barium aluminum niobate (Fm3̄m) was studied in GGA-PBEsol (remark: doubtful), where its harmonic mean of the directional hole effective masses equals 1.196 m₀.

Within PBEsol+D3, Mg₃H₄O₅ (P3̄m1) (+2.4% strain applied along the [11̄00] axis) is found to have a harmonic mean of the directional hole effective masses of 1.186 m₀.